- InSnBr$_3$ (space group R3c, rhombohedral), Pb substituting for In ($\mathrm{Pb_{In}}$), 1 in 6: MACE-MPA-0 (machine-learned potential) substitution energy 0.01 eV
- Zn$_2$PbTe$_4$ (space group Fmm2, orthorhombic): r2SCAN meta-GGA density of states within about 0.4 eV of the Fermi level 0.275 states/eV per atom
- PrCoGe (space group P4/nmm, tetragonal): r2SCAN meta-GGA net moment 0.80 μB/atom
- HfZrTiS6 (space group Cm), isolated sheet, layer count 2: optB88-vdW electron affinity 5.89 eV
- Hf$_3$NbAl$_2$C$_2$ (space group P3m1, trigonal), Zn substituting for Al ($\mathrm{Zn_{Al}}$) (next to 6 Al, 3 Hf and 3 Nb), 1 in 8: DFT (PBEsol) density of states within about 0.4 eV of the Fermi level 0.387 states/eV per atom
- AgIn$_2$SbTe$_2$ (space group Cmc2$_1$, orthorhombic): DFT (PBEsol) bulk modulus 39 GPa
- In6GaTe4Se3 (space group Cm), neutral In vacancy (site 5 of 6), 42-atom cell, from the pure elements: HSE06 hybrid DFT (remark: doubtful: it includes the strain energy of another functional's geometry) defect formation energy 0.20 eV
- Ca$_2$HgI$_4$ (space group R$\bar{3}$m, rhombohedral), neutral Ca-site vacancy ($\mathrm{V_{Ca}}$), 28-atom cell, from the pure elements: DFT-LDA (remark: doubtful: it includes the strain energy of another functional's geometry) defect formation energy 5.06 eV
- (11$\bar{2}$0)-oriented SrCuP surface (space group P$\bar{6}$m2, hexagonal), 14.1 Å film: DFT (PBEsol) density of states within about 0.2 eV of the Fermi level 0.142 states/eV per atom
- (100)-oriented InB$_4$Sb$_5$ surface (space group Imm2, orthorhombic), 7.5 Å film: r2SCAN meta-GGA mean distance to the nearest neighbour 2.312 Å, distance between the film's outermost nuclei 6.575 Å, shortest distance between two atoms 2.232 Å
- discandium carbide (space group P$\bar{3}$m1, trigonal), N substituting for C ($\mathrm{N_{C}}$), 1 in 9: DFT-LDA (remark: doubtful: it includes the strain energy of another functional's geometry) substitution energy -3.25 eV
- Zr$_2$WSi$_2$ (space group P4/mbm, tetragonal), neutral Zr-site vacancy ($\mathrm{V_{Zr}}$), 30-atom cell: HSE06 hybrid DFT density of states within about 0.4 eV of the Fermi level 0.340 states/eV per atom
- Zn$_6$S$_4$SeTe (space group Cm, monoclinic), neutral S-site vacancy ($\mathrm{V_{S}}$) (site 2 of 4), 36-atom cell, from the pure elements: MACE-MPA-0+D3(BJ) (machine-learned potential) defect formation energy 4.19 eV
- CdAlBiTe (space group R3m, rhombohedral): BEEF-vdW computed band gap 0.00 eV
- Ti4Ir3, (10-10) film, about 13 Å thick, with Nb for the outermost Ti: HSE06 hybrid DFT density of states within about 0.2 eV of the Fermi level 0.459 states/eV per atom
- niobium diselenide (space group P6$_3$/mmc, hexagonal), W substituting for Nb ($\mathrm{W_{Nb}}$) (site 1 of 2), 6.25% W: r2SCAN+rVV10 density of states within about 0.4 eV of the Fermi level 0.601 states/eV per atom
- KGa$_3$ (space group F222, orthorhombic), Pb substituting for Ga ($\mathrm{Pb_{Ga}}$) (6-fold site), 1 in 18: PET-OMAD-S (machine-learned potential) substitution energy 0.51 eV
- (010)-oriented RhCu$_5$Al$_6$ surface (space group Cmmm, orthorhombic), 6.3 Å film: r2SCAN meta-GGA (remark: doubtful) work function 4.67 eV
- MgZr$_2$As$_2$ (space group P4/mbm, tetragonal): DFT (PBEsol) energy of formation -0.90 eV/atom
- (0001)-oriented Pt$_2$AuAg$_3$ surface (space group P$\bar{3}$m1, trigonal), 7.1 Å film: HSE06 hybrid DFT density of states within about 0.2 eV of the Fermi level 0.348 states/eV per atom
- AgHg$_2$InTe$_4$ (space group I$\bar{4}$2m, tetragonal), Bi substituting for Te ($\mathrm{Bi_{Te}}$), 1 in 16: DFT-LDA (remark: doubtful) net spin moment of the cell 0.000 μB, largest spin moment on one atom 0.000 μB
- Ir2PdSn4 (space group R-3m): DFT (PBEsol) elastic constant C33 224.6 GPa, elastic constant C44 65.20 GPa, Poisson's ratio (Hill average) 0.347, longitudinal speed of sound in a polycrystal 4.181 km/s, transverse speed of sound in a polycrystal 2.021 km/s, elastic Debye temperature 247.9 K
- (100)-oriented Mn$_3$Co$_4$Ga surface (space group I4/mmm, tetragonal), 6.0 Å film: HSE06 hybrid DFT net moment 2.26 μB/atom
- Ti$_3$WAl$_2$C$_2$ (space group P3m1, trigonal): r2SCAN meta-GGA density of states within about 0.4 eV of the Fermi level 0.372 states/eV per atom